Computed values

With DFT (r2SCAN), we obtain for Nb2Se3 (space group P21/m) a shortest distance from Se to its first shell of neighbours of 2.515 Å and a longest distance from Se to its first shell of neighbours of 3.032 Å.